Simulation summary

According to HSE06 on r2SCAN geometries, an H atom (neighbours Ga at 1.74 Å (which has 3 O), Zn at 1.81 Å (3 O); nearest O at 2.72 and 2.82 Å) at an O vacancy holding one H (charge 0; as H on metal; the missing O was bonded to 2 Ga and 2 Zn; nearest metals Zn at 2.0 Å, Zn at 2.1 Å, Ga at 2.1 Å, Ga at 2.3 Å and Zn at 3.1 Å) in amorphous In-Ga-Zn oxide (In:Ga:Zn = 1:3:6) (remark: a learned potential made the glass; this form is never the stable one in HSE06) has a s-orbital spin population in the atom's PAW sphere of 0.012 electrons. According to HSE06 on r2SCAN geometries, an O atom (neighbours Ga at 2.01 Å (which has 4 O), In at 2.08 Å (3 O), In at 2.16 Å (5 O), In at 2.16 Å (5 O); 4.01 Å from the defect) at an O vacancy holding one H (charge 0; as H on metal; the missing O was bonded to 2 In, 1 Ga and 1 Zn; nearest metals Ga at 1.8 Å, In at 2.0 Å, In at 2.5 Å, Zn at 2.6 Å and In at 3.2 Å) in low-density non-crystalline InGaZnO4 (mass density 5.53 g/cm³) (remark: a learned potential made the glass; this form is never the stable one in HSE06) has a s-orbital spin population in the atom's PAW sphere of 0.008 electrons and an on-site p spin magnetisation within the PAW radius of 0.070 electrons. At the LAK on r2SCAN geometries level, an H atom (nearest O at 0.982 and 2.42 Å; its O has Ga at 1.92 Å (which has 3 O), In at 2.13 Å (6 O)) at an O vacancy with one H 3.1 Å away (charge 0; as a hydroxyl; the missing O was bonded to 1 In and 2 Ga; the metals nearest to the vacant site are Ga at 1.5 Å, Ga at 1.5 Å, Ga at 3.0 Å, In at 3.0 Å and In at 3.4 Å) in amorphous In-Ga oxide (In:Ga = 1:5) (remark: a learned potential made the glass; this form is never the stable one in HSE06) shows a s-orbital spin population in the atom's PAW sphere of -0.007 electrons. At the LAK on r2SCAN geometries level, an In atom (neighbours O at 2.12, 2.15, 2.16, 2.17, 2.32 and 2.43 Å; nearest metal Ga at 3.02 Å; 4.3 Å from the defect) at an O vacancy holding one H (charge 0; as H on metal; the missing O was bonded to 3 In and 1 Zn; nearest metals In at 2.0 Å, In at 2.1 Å, In at 2.4 Å, Zn at 2.5 Å and Zn at 3.5 Å) in amorphous In-Ga-Zn oxide (In:Ga:Zn = 2:1:1) (remark: a learned potential made the glass; it may ionize in a larger cell; this form is never the stable one in HSE06) shows a s-orbital spin population in the atom's PAW sphere of 0.003 electrons, an on-site p spin magnetisation within the PAW radius of -0.001 electrons and a nd↑ − nd↓ in the atom's PAW sphere of 0.000 electrons. At the LAK on r2SCAN geometries level, an H atom (neighbours In at 1.80 Å (which has 4 O), Zn at 1.85 Å (3 O); nearest O at 2.80 and 2.81 Å) at an O vacancy holding one H (charge 0; as H on metal; the missing O was bonded to 2 In and 1 Zn; nearest metals Zn at 1.8 Å, In at 1.8 Å, In at 3.3 Å, Ga at 3.5 Å and In at 3.5 Å) in non-crystalline In–Ga–Zn oxide with [In]:[Ga]:[Zn] = 4:2:3 (remark: a learned potential made the glass; it may ionize in a larger cell; this form is never the stable one in HSE06) shows a s-orbital spin population in the atom's PAW sphere of 0.005 electrons. At the HSE06 on r2SCAN geometries level, an In atom (neighbours O at 2.03, 2.10, 2.11 and 2.17 Å; nearest metal Ga at 2.65 Å; 2.31 Å from the defect) at an O vacancy holding one H (charge 0; as H on metal; the missing O was bonded to 1 In and 2 Zn; nearest metals Zn at 1.7 Å, Zn at 2.0 Å, In at 2.3 Å, Zn at 3.0 Å and Zn at 3.1 Å) in non-crystalline In–Ga–Zn oxide with [In]:[Ga]:[Zn] = 1:1:2 (remark: a learned potential made the glass; this form is never the stable one in HSE06) shows a s-orbital spin population in the atom's PAW sphere of 0.061 electrons, an on-site p spin magnetisation within the PAW radius of 0.063 electrons and a nd↑ − nd↓ in the atom's PAW sphere of 0.020 electrons. According to HSE06 on r2SCAN geometries, an O atom (neighbours Ga at 1.89 Å (which has 4 O), In at 2.23 Å (4 O), In at 2.26 Å (5 O), In at 2.46 Å (5 O); 3.45 Å from the defect) at an O vacancy holding one H (charge 0; as H on metal; the missing O was bonded to 2 In and 1 Ga; nearest metals Ga at 2.0 Å, In at 2.1 Å, In at 2.2 Å, In at 3.2 Å and Zn at 3.3 Å) in non-crystalline In–Ga–Zn oxide with [In]:[Ga]:[Zn] = 1:2:1 (remark: a learned potential made the glass; it may ionize in a larger cell; this form is never the stable one in HSE06) has a s-orbital spin population in the atom's PAW sphere of 0.021 electrons and an on-site p spin magnetisation within the PAW radius of 0.078 electrons. At the r²SCAN level, an O atom (neighbours Ga at 1.82 Å (which has 4 O), In at 2.15 Å (4 O), Zn at 2.16 Å (5 O), Zn at 2.28 Å (4 O); 2.67 Å from the defect) at an O vacancy with one H 2.8 Å away (charge 0; as H on metal; the missing O was bonded to 1 In, 1 Ga and 2 Zn; the metals nearest to the vacant site are Ga at 2.0 Å, In at 2.0 Å, Zn at 2.2 Å, Zn at 2.5 Å and In at 3.6 Å) in non-crystalline In–Ga–Zn oxide with [In]:[Ga]:[Zn] = 3:2:1 (remark: a learned potential made the glass; it may ionize in a larger cell; this form is never the stable one in HSE06) shows a s-orbital spin population in the atom's PAW sphere of 0.004 electrons and an on-site p spin magnetisation within the PAW radius of 0.039 electrons.